Simulation summary

According to r2SCAN+U, Ge1 Ni1 O3 (space group R3c, #161) has a volume per atom of 9.4 Å³/atom.
At the r2SCAN+U level, Co1 Li1 O3 Sr1 (space group P4/mmm, #123) shows a magnetic moment of 0.09 Bohr magnetons per atom.
At the r2SCAN+rVV10 level, Br2 Cl1 La1 (space group P2₁/m, #11) shows an E_f of -2.49 eV/atom.
At the r2SCAN+U level, Cr3 Fe9 O16 (space group C2/m, #12) shows a maximum magnetic moment on an individual atom of 4.00 μ_B, a magnetic polarization J of 0.31 T and an E(lowest non-FM order) − E(FM) of -65 meV per magnetic atom.
According to r2SCAN+rVV10, AgCoCl4 (space group P-1) has an E_f of -0.83 eV/atom.
At the r²SCAN level, KPrGeSe4 (space group P21) shows a ρ_calc of 4.46 g/cc and an energy relative to competing phases of -29 meV per atom.
At the PBE level, RbGdO2 (space group Fd-3m) shows a ρ_calc of 6.44 g/cc, an energy relative to competing phases of 75 meV per atom and a cohesive energy E_c of 5.22 eV/atom.
At the HSE06 level, trigonal rubidium hexafluorogermanate shows a theoretical minimum direct energy gap of 8.55 eV, a ρ_calc of 4.01 g/cc and an energy relative to competing phases of 8 meV per atom.